Calculated properties

crystal, space group, method, enthalpy of mixing ΔH_mix from the P63/mmc end members YCuO2 and GaCuO2 [meV per atom]
Cu4GaO8Y3, #12, DFT (PBEsol), 65.72